Computed values

According to r²SCAN+U+rVV10, K2CaVCl6 (Fm-3m, cubic) has an electron density of states mass of 4.0 m_e, an effective density of conduction states at 300 K of 2e+20 per cm³, a distance to the next conduction band of its spin of 0.01 eV, a hole mass of 4.7 m_e, a hole density of states mass of 5.2 m_e and an effective density of valence states at 300 K of 3e+20 per cm³.

At the r²SCAN+rVV10 level, Ag6TaNbS8 (P-4m2, tetragonal) shows an electron density of states mass of 1.8 m_e, an effective density of conduction states at 300 K of 5.9e+19 per cm³, a distance to the next conduction band of 0.08 eV, a hole mass of 0.84 m_e, a hole density of states mass of 2.1 m_e and an effective density of valence states at 300 K of 7.9e+19 per cm³.

At the r2SCAN level, Ce2(CN2)NBr (Cmmm, orthorhombic) shows an electron density of states mass of 0.70 m_e, an effective density of conduction states at 300 K of 1.5e+19 per cm³, a distance to the next conduction band of its spin of 0.30 eV, a distance to the conduction bottom of the other spin of 0.26 eV, a hole mass of 13 m_e and a hole density of states mass of 5.3 m_e.

According to r2SCAN, suanite (Mg2B2O5) has an electron density of states mass of 0.49 m_e, an effective density of conduction states at 300 K of 8.6e+18 per cm³, a distance to the next conduction band of 0.91 eV, a hole mass of 19 m_e, a hole density of states mass of 20 m_e and an effective density of valence states at 300 K of 2.3e+21 per cm³.

At the r²SCAN+rVV10 level, Al2SnTe (I-42d, tetragonal) shows an electron density of states mass of 1.3 m_e, an effective density of conduction states at 300 K of 3.7e+19 per cm³, a distance to the next conduction band of 0.00 eV, a hole mass of 0.49 m_e, a hole density of states mass of 2.1 m_e and an effective density of valence states at 300 K of 7.5e+19 per cm³.

At the r2SCAN level, SrBi(BF4)F6 (P2_1/c, monoclinic) shows an electron density of states mass of 1.9 m_e, an effective density of conduction states at 300 K of 6.5e+19 per cm³, a distance to the next conduction band of 0.12 eV, a hole density of states mass of 21 m_e, an effective density of valence states at 300 K of 2.4e+21 per cm³ and a distance to the next valence band of 0.00 eV.

According to r²SCAN+U, KCe2NbO6 (C2/m, monoclinic) has an electron density of states mass of 6.6 m_e, an effective density of conduction states at 300 K of 4.3e+20 per cm³, a distance to the next conduction band of its spin of 0.07 eV, a hole density of states mass of 28 m_e, an effective density of valence states at 300 K of 3.8e+21 per cm³ and a distance to the next valence band of its spin of 0.14 eV.

At the r²SCAN+rVV10 level, Ho2CdS4 (Fd-3m) shows an electron density of states mass of 0.26 m_e, an effective density of conduction states at 300 K of 3.3e+18 per cm³, a distance to the next conduction band of 1.12 eV, a hole mass of 1.0 m_e, a hole density of states mass of 2.6 m_e and an effective density of valence states at 300 K of 1e+20 per cm³.

At the r²SCAN+U level, Mg2NiO3 (Immm, orthorhombic) shows an electron density of states mass of 7.7 m_e, an effective density of conduction states at 300 K of 5.4e+20 per cm³, a distance to the next conduction band of its spin of 0.03 eV, a hole mass of 1.9 m_e, a hole density of states mass of 3.8 m_e and an effective density of valence states at 300 K of 1.9e+20 per cm³.

At the r2SCAN level, Cs3NpO4(OH)2·3H2O (C2/c, monoclinic) shows an electron density of states mass of 40 m_e, an effective density of conduction states at 300 K of 6.3e+21 per cm³, a distance to the next conduction band of 0.00 eV, a hole mass of 20 m_e, a hole density of states mass of 16 m_e and an effective density of valence states at 300 K of 1.6e+21 per cm³.

According to r2SCAN, Sr6TiO8 (Fm-3m, cubic) has an electron density of states mass of 1.5 m_e, an effective density of conduction states at 300 K of 4.6e+19 per cm³, a distance to the next conduction band of 0.01 eV, a hole mass of 1.6 m_e, a hole density of states mass of 8.4 m_e and an effective density of valence states at 300 K of 6.1e+20 per cm³.

At the r²SCAN+U level, Mn3CrP6Te2O24 (P1) shows an electron density of states mass of 11 m_e, an effective density of conduction states at 300 K of 9.8e+20 per cm³, a distance to the next conduction band of its spin of 1.40 eV, a distance to the conduction bottom of the other spin of 1.40 eV, a hole mass of 18 m_e and a hole density of states mass of 7.2 m_e.

According to r2SCAN, RbSO4F (P-1, triclinic) has an electron density of states mass of 12 m_e, an effective density of conduction states at 300 K of 1.1e+21 per cm³, a distance to the next conduction band of 0.00 eV, a hole mass of 15 m_e, a hole density of states mass of 17 m_e and an effective density of valence states at 300 K of 1.7e+21 per cm³.

According to r²SCAN+rVV10, Cs2MnP2Se6 (P2_1/c, monoclinic) has an electron density of states mass of 3.5 m_e, an effective density of conduction states at 300 K of 1.6e+20 per cm³, a distance to the next conduction band of its spin of 0.00 eV, a hole mass of 6.6 m_e, a hole density of states mass of 7.6 m_e and an effective density of valence states at 300 K of 5.3e+20 per cm³.

According to r²SCAN+rVV10, LiPaI6 (C2) has an electron density of states mass of 32 m_e, an effective density of conduction states at 300 K of 4.6e+21 per cm³, a distance to the next conduction band of 0.12 eV, a hole mass of 1.2 m_e, a hole density of states mass of 1.8 m_e and an effective density of valence states at 300 K of 6.2e+19 per cm³.

At the r2SCAN level, SrVH2O (I4/mcm, tetragonal) shows an electron density of states mass of 5.2 m_e, an effective density of conduction states at 300 K of 3e+20 per cm³, a distance to the next conduction band of its spin of 0.17 eV, a hole mass of 7.3 m_e, a hole density of states mass of 30 m_e and an effective density of valence states at 300 K of 4.2e+21 per cm³.

At the r²SCAN+rVV10 level, K4H3Cl (Cmmm, orthorhombic) shows an electron density of states mass of 0.90 m_e, an effective density of conduction states at 300 K of 2.1e+19 per cm³, a distance to the next conduction band of 0.51 eV, a hole mass of 3.0 m_e, a hole density of states mass of 6.4 m_e and an effective density of valence states at 300 K of 4.1e+20 per cm³.

According to r2SCAN, MgGeSe2 (P-3m1, trigonal) has an electron density of states mass of 0.21 m_e, an effective density of conduction states at 300 K of 2.4e+18 per cm³, a distance to the next conduction band of 1.31 eV, a hole mass of 0.65 m_e, a hole density of states mass of 1.7 m_e and an effective density of valence states at 300 K of 5.5e+19 per cm³.

At the r²SCAN+rVV10 level, C7H4Cu2N6 (P2_12_12_1, orthorhombic) shows an electron density of states mass of 18 m_e, an effective density of conduction states at 300 K of 2e+21 per cm³, a distance to the next conduction band of 0.00 eV, a hole mass of 19 m_e, a hole density of states mass of 17 m_e and an effective density of valence states at 300 K of 1.8e+21 per cm³.

According to r²SCAN+rVV10, MgHg2Se3 (Imm2, orthorhombic) has an electron density of states mass of 0.068 m_e, an effective density of conduction states at 300 K of 4.5e+17 per cm³, a distance to the next conduction band of 3.01 eV, a hole mass of 0.60 m_e, a hole density of states mass of 1.0 m_e and an effective density of valence states at 300 K of 2.7e+19 per cm³.

At the r²SCAN+rVV10 level, (NO2)RuF6 (Cmmm, orthorhombic) shows an electron density of states mass of 36 m_e, an effective density of conduction states at 300 K of 5.5e+21 per cm³, a distance to the next conduction band of its spin of 0.01 eV, a hole mass of 48 m_e, a hole density of states mass of 42 m_e and an effective density of valence states at 300 K of 6.9e+21 per cm³.

According to r2SCAN, TlIn3F10 (Pmma, orthorhombic) has an electron density of states mass of 1.3 m_e, an effective density of conduction states at 300 K of 3.5e+19 per cm³, a distance to the next conduction band of 1.08 eV, a hole mass of 6.2 m_e, a hole density of states mass of 9.8 m_e and an effective density of valence states at 300 K of 7.7e+20 per cm³.

According to r2SCAN, Zn2HfF8 (C2/m, monoclinic) has an electron density of states mass of 0.59 m_e, an effective density of conduction states at 300 K of 1.1e+19 per cm³, a distance to the next conduction band of 1.29 eV, a hole mass of 3.9 m_e, a hole density of states mass of 14 m_e and an effective density of valence states at 300 K of 1.3e+21 per cm³.

At the r²SCAN+U+rVV10 level, Rb2ZnMnCl6 (Fm-3m, cubic) shows an electron density of states mass of 0.34 m_e, an effective density of conduction states at 300 K of 5e+18 per cm³, a distance to the next conduction band of its spin of 1.22 eV, a hole mass of 0.73 m_e, a hole density of states mass of 1.6 m_e and an effective density of valence states at 300 K of 5.2e+19 per cm³.

At the r2SCAN level, AgInNpS4 (Imma, orthorhombic) shows an electron density of states mass of 13 m_e, an effective density of conduction states at 300 K of 1.2e+21 per cm³, a distance to the next conduction band of its spin of 0.07 eV, a hole mass of 1.5 m_e, a hole density of states mass of 1.8 m_e and an effective density of valence states at 300 K of 6.2e+19 per cm³.

According to r²SCAN+U, PbNiO3 (R3c) has an electron density of states mass of 0.27 m_e, an effective density of conduction states at 300 K of 3.4e+18 per cm³, a distance to the next conduction band of its spin of 2.59 eV, a hole mass of 4.2 m_e, a hole density of states mass of 9.8 m_e and an effective density of valence states at 300 K of 7.7e+20 per cm³.

At the r2SCAN level, RbNdTa2O7 (P4/mmm) shows an electron density of states mass of 1.2 m_e, an effective density of conduction states at 300 K of 3.3e+19 per cm³, a distance to the next conduction band of 0.17 eV, a hole mass of 2.8 m_e, a hole density of states mass of 5.6 m_e and an effective density of valence states at 300 K of 3.3e+20 per cm³.

At the r²SCAN+rVV10 level, Ba3As2S8 (R-3m, rhombohedral) shows an electron density of states mass of 0.31 m_e, an effective density of conduction states at 300 K of 4.3e+18 per cm³, a distance to the next conduction band of 0.10 eV, a hole mass of 0.99 m_e, a hole density of states mass of 1.9 m_e and an effective density of valence states at 300 K of 6.7e+19 per cm³.

At the r²SCAN+U level, CoTe2O5 (Pbcn, orthorhombic) shows an electron density of states mass of 1.3 m_e, an effective density of conduction states at 300 K of 3.5e+19 per cm³, a distance to the next conduction band of its spin of 0.29 eV, a hole mass of 0.72 m_e, a hole density of states mass of 0.79 m_e and an effective density of valence states at 300 K of 1.8e+19 per cm³.

According to r²SCAN+rVV10, K3YPu2S6 (C2/m, monoclinic) has an electron density of states mass of 17 m_e, an effective density of conduction states at 300 K of 1.8e+21 per cm³, a distance to the next conduction band of its spin of 0.00 eV, a hole density of states mass of 21 m_e, an effective density of valence states at 300 K of 2.4e+21 per cm³ and a distance to the next valence band of its spin of 0.00 eV.

At the r2SCAN level, LiLa4AuO8 (Cmmm, orthorhombic) shows an electron density of states mass of 3.1 m_e, an effective density of conduction states at 300 K of 1.4e+20 per cm³, a distance to the next conduction band of 2.43 eV, a hole mass of 4.4 m_e, a hole density of states mass of 7.3 m_e and an effective density of valence states at 300 K of 5e+20 per cm³.

At the r²SCAN+U+rVV10 level, IrVI6 (P-31m) shows an electron density of states mass of 3.6 m_e, an effective density of conduction states at 300 K of 1.7e+20 per cm³, a distance to the next conduction band of its spin of 0.81 eV, a hole mass of 3.4 m_e, a hole density of states mass of 3.4 m_e and an effective density of valence states at 300 K of 1.6e+20 per cm³.